Simulation summary

DFT (r2SCAN) run on Zn-substituted SiGe (F-43m, 1.56% Zn occupancy on the Si site, 3.7×10²⁰ cm⁻³), ordered alloy, periodic array of neutral dopants, at the undoped r2SCAN lattice, site symmetry -43m (remark: not checked against measurements) finished: ⟨dNN⟩ around Zn = 2.398 Å, off-site displacement of the zinc atom = 0.00 Å, mean undoped-host bond length at the substitution site = 2.402 Å